{"formula": "NaLiB₂O₄", "sg": "I4̄, No. 82", "case": "100% unlike-species pairs, I4̄ ordering", "xc": "PBE", "a [angstrom]": 4.479, "lattice constant c [angstrom]": 6.483, "ρ [g/cm3]": 2.950, "average nearest-neighbour interatomic distance [angstrom]": 1.662}